First-principles data

Q: What does r2SCAN+U give for cubic lanthanum tungsten oxide (LaW₄O₁₂) (Im3̄m)?
A: The absorption cross section per unit volume of a small sphere in water from 400 to 700 nm is 21 μm²/μm³ and the absorption cross section per unit volume of a small sphere in water from 700 to 1350 nm is 37 μm²/μm³.

Task: estimate the DFT-r2SCAN result for hexagonal strontium palladium arsenide (SrPdAs) (P6₃/mmc).
Answer: absorption cross section per unit volume of a small sphere in water from 400 to 700 nm 28 μm²/μm³ and absorption cross section per unit volume of a small sphere in water from 700 to 1350 nm 8.4 μm²/μm³